Computed values

We ran RPBE on Fe-site Ni impurity at the screw dislocation (b = 1/2⟨111⟩) in Fe in Im-3m, cubic (Burgers vector 1/2⟨111⟩, line along ⟨111⟩, one defect per 7.4 Å of line) (remark: functionals differ widely in iron) and found that its Hirshfeld moment on the Ni atom at the dislocation core is 0.84 μ_B.